Rb₂S₃ in Cmc2₁ was studied in r2SCAN+rVV10 and r2SCAN, where its wavenumber of the most intense infrared band equals 447 cm-1, its intensity of the strongest IR band equals 222 km/mol, its infrared intensity sum equals 518 km/mol and its maximum polar-mode LO frequency ω_LO equals 466 cm-1. Cu₃PO₄ in P-3m1 was studied in DFT-r2SCAN, where its wavenumber of the most intense infrared band equals 995 cm-1, its intensity of the strongest IR band equals 3014 km/mol, its infrared intensity sum equals 4635 km/mol and its maximum polar-mode LO frequency ω_LO equals 1084 cm-1. ZnInGaO₄ in R3m was studied in DFT-r2SCAN, where its wavenumber of the most intense infrared band equals 339 cm-1, its intensity of the strongest IR band equals 893 km/mol, its infrared intensity sum equals 4161 km/mol and its maximum polar-mode LO frequency ω_LO equals 664 cm-1. α-Be₃N₂ was studied in DFT-r2SCAN, where its wavenumber of the most intense infrared band equals 699 cm-1, its intensity of the strongest IR band equals 3637 km/mol, its infrared intensity sum equals 5676 km/mol and its maximum polar-mode LO frequency ω_LO equals 1070 cm-1. Within r2SCAN+U and HSE06, SrVMoO₆ in P1 is found to have a wavenumber of the most intense infrared band of 577 cm-1, an intensity of the strongest IR band of 1401 km/mol, an infrared intensity sum of 10145 km/mol and a maximum polar-mode LO frequency ω_LO of 862 cm-1. GeF3 in R-3 was studied in DFT-r2SCAN, where its wavenumber of the most intense infrared band equals 526 cm-1, its intensity of the strongest IR band equals 525 km/mol, its infrared intensity sum equals 1624 km/mol and its maximum polar-mode LO frequency ω_LO equals 654 cm-1. Within DFT-r2SCAN, KZn(CO₃)F in P-6c2 is found to have a wavenumber of the most intense infrared band of 1451 cm-1, an intensity of the strongest IR band of 2744 km/mol, an infrared intensity sum of 3725 km/mol and a maximum polar-mode LO frequency ω_LO of 1553 cm-1. CuCr₄TiSe₈ in F-43m was studied in r2SCAN+U and HSE06, where its wavenumber of the most intense infrared band equals 252 cm-1, its intensity of the strongest IR band equals 1707 km/mol, its infrared intensity sum equals 4350 km/mol and its maximum polar-mode LO frequency ω_LO equals 306 cm-1. Within DFT-r2SCAN, half-Heusler LuNiSb in F-43m is found to have a wavenumber of the most intense infrared band of 189 cm-1, an intensity of the strongest IR band of 314 km/mol, an infrared intensity sum of 357 km/mol and a maximum polar-mode LO frequency ω_LO of 203 cm-1. Si₂Se₃S in Cm was studied in r2SCAN+rVV10 and r2SCAN, where its wavenumber of the most intense infrared band equals 432 cm-1, its intensity of the strongest IR band equals 991 km/mol, its infrared intensity sum equals 1963 km/mol and its maximum polar-mode LO frequency ω_LO equals 566 cm-1. Within DFT-r2SCAN, ScTaSi₂O₈ in I-4m2 is found to have a wavenumber of the most intense infrared band of 869 cm-1, an intensity of the strongest IR band of 5386 km/mol, an infrared intensity sum of 12894 km/mol and a maximum polar-mode LO frequency ω_LO of 1120 cm-1. Within DFT-r2SCAN, SrNb₂O₄ in Pbcm is found to have a wavenumber of the most intense infrared band of 633 cm-1, an intensity of the strongest IR band of 644 km/mol, an infrared intensity sum of 2927 km/mol and a maximum polar-mode LO frequency ω_LO of 702 cm-1. Within DFT-r2SCAN, LaBiO₂Te in I4mm is found to have a wavenumber of the most intense infrared band of 249 cm-1, an intensity of the strongest IR band of 3511 km/mol, an infrared intensity sum of 5934 km/mol and a maximum polar-mode LO frequency ω_LO of 495 cm-1. MgZnSe₂ in R3m was studied in r2SCAN+rVV10 and r2SCAN, where its wavenumber of the most intense infrared band equals 298 cm-1, its intensity of the strongest IR band equals 348 km/mol, its infrared intensity sum equals 918 km/mol and its maximum polar-mode LO frequency ω_LO equals 340 cm-1. Within r2SCAN and HSE06, Sr₂InOsO₆ in P2₁/c is found to have a wavenumber of the most intense infrared band of 574 cm-1, an intensity of the strongest IR band of 1755 km/mol, an infrared intensity sum of 9911 km/mol and a maximum polar-mode LO frequency ω_LO of 739 cm-1. Li₂C₂O₄ in P2₁/c was studied in DFT-r2SCAN, where its wavenumber of the most intense infrared band equals 1654 cm-1, its intensity of the strongest IR band equals 1868 km/mol, its infrared intensity sum equals 4156 km/mol and its maximum polar-mode LO frequency ω_LO equals 1785 cm-1.